First-principles data

At the r2SCAN+rVV10 level, hexagonal MgB3F12 [P63/m] shows a relative change in magnetic moment per unit volumetric strain, (dM/M)/(dV/V) of 0.02 and a hydrostatic bulk modulus of 20.9 GPa.